DFT results

When a surface Pt atom (bonded to 9 Pt, and to O of the adsorbate; level with the adsorbate-free surface's top heavy atom; one of 2 alike) beside the adsorbed product of the step H2O → OH* + H* (H2O dissociates at a bond to H) on clean Pt(111) surface (coverage 0.94 per nm²) is calculated with r2SCAN+rVV10 (remark: the program warned about the relaxation's electronic state; the product may have lower forms), the minimum Pt–Pt bond length is 2.70 Å, the Pt-Pt bond length (max) is 2.90 Å and the bond length between surface Pt and adsorbate O is 2.13 Å.